Calculated properties

crystal  case  functional  remark  result
amorphous SiO2 with 4.1 × 10¹⁴ F atoms/cm²  etch step (*O)3SiF + HF(g) → (*O)2SiF2 + *OH (HF breaking the Si-O back bond), Si site with initial bond lengths Si-F 1.56 Å and Si-O 1.61, 1.62, 1.64 Å, breaking the 1.64 Å bond, 1.45 nm² cell  transition-state theory on HSE06-D3(BJ)//r²SCAN+rVV10  r2SCAN+rVV10 missed its lab check on barriers; one patch of a glass that a learned potential made; one site of one small amorphous model; the surface is metastable, as it has a lower form  log10(r/s⁻¹) for barrier crossing per vacant site from the gas at 1 Torr and 25 °C -14.5; log10(r/s⁻¹) for barrier crossing per vacant site from the gas at 1 Torr and 250 °C -7.3; log10(r/s⁻¹) for barrier crossing per vacant site from the gas at 1 Torr and 600 °C -3.3; log10 of the rate constant in s⁻¹ for passage from the adsorbed state through the TS at 25 °C -8.9; log10 of the rate constant in s⁻¹ for passage from the adsorbed state through the TS at 250 °C -0.1
Ge(111), with one H on each top Ge atom  etch step (*Ge)SiI3 + HF(g) → *GeH + SiI3F(g) (HF breaking the last Si-Ge back bond), 1.25 nm² cell  transition-state theory on rev-vdW-DF2//r²SCAN+rVV10  r2SCAN+rVV10 missed its lab check on barriers; a lower path may exist  log10(r/s⁻¹) for barrier crossing per vacant site from the gas at 1 Torr and 25 °C -22.2; log10(r/s⁻¹) for barrier crossing per vacant site from the gas at 1 Torr and 250 °C -11.4; log10(r/s⁻¹) for barrier crossing per vacant site from the gas at 1 Torr and 600 °C -5.6; log10 of the rate constant in s⁻¹ for passage from the adsorbed state through the TS at 25 °C -16.6; log10 of the rate constant in s⁻¹ for passage from the adsorbed state through the TS at 250 °C -4.6
H-covered Si(001)-2×1 with rebonded SB steps  reaction Ge2H6(g) + H* → GeH3* + GeH4(g) (exchange with a surface group; the molecule's Ge atom gives one of its own H atoms to the leaving group, and takes the surface's) at a surface Si atom that is rebonded to a step, 4.73 nm² cell  transition-state theory on HSE06-D3(BJ)//r²SCAN+rVV10  not checked against measurements  log10(rate/s⁻¹) per free site from the gas at 1 Torr, 400 °C -4.9; log10(rate/s⁻¹) per free site from the gas at 1 Torr, 600 °C -3.0; log10(rate/s⁻¹) per free site from the gas at 1 Torr, 800 °C -1.7; log10(rate/s⁻¹) per free site from the gas at 1 Torr, 1000 °C -0.7; common logarithm of the rate constant in s⁻¹ for the adsorbed reactant to cross the barrier at 400 °C 1.9; common logarithm of the rate constant in s⁻¹ for the adsorbed reactant to cross the barrier at 600 °C 4.5